## Ba2ZrHfO6 (Fm-3m)
PBE+rVV10L results
remark: doubtful
directionally averaged hole effective mass (harmonic mean): 1.238 m_0

## Pb$_4$CdSnTe$_6$ (P-3m1, no. 164)
DFT-PBEsol results
directionally averaged hole effective mass (harmonic mean): 0.181 m_0

## NaBiTi$_2$O$_6$ (P4mm, no. 99)
DFT-r2SCAN results
directionally averaged hole effective mass (harmonic mean): 0.516 m_0

## MgSbF$_5$ (P2$_1$/c, no. 14), +0.8% equibiaxial strain in (010)
DFT (LDA) results
directionally averaged hole effective mass (harmonic mean): 4.056 m_0
elastic strain energy: 0.364 meV/atom
average of the two in-plane principal stresses (tension taken as positive): 0.581 GPa